HSE06 gives a neutral Se-on-Ag antisite defect in NaAg3ZrSe4 (space group P-43m, No. 215) (supercell of 36 atoms) a computed largest spacing between adjacent energy levels near the Fermi level of 1.537 eV, a computed electronic gap between occupied and empty levels of 0.594 eV, a M_tot per cell of 1 μ_B and a largest local spin magnetic moment μ_spin of 0.272 μ_B.